Computed values

Q: What does r2SCAN+rVV10 give for an O vacancy with added N near the interface of amorphous HfO2 on monolayer WSe2 (d_int = 2.0 Å (in a-HfO2, from interface #1)) (remark: one site in one model; one charge is only metastable; includes a wider rearrangement of the stack; the same calculation in HSE06 missed its lab check)?
A: The Fermi level at the +1/-1 charge-state crossover, relative to the monolayer WSe2 VBM is -0.13 eV.